Simulation summary

substitutional Ag on Ru sites at the Σ3 (112)[1-10] STGB in CsCl-structured RuAl (1.15 solute atoms per nm²) was studied in RPBE (remark: not checked against measurements; the solute's site lies off the boundary plane), where its energy of segregation from the same kind of site in bulk RuAl to the most stable site (negative if bound) equals -0.08 eV.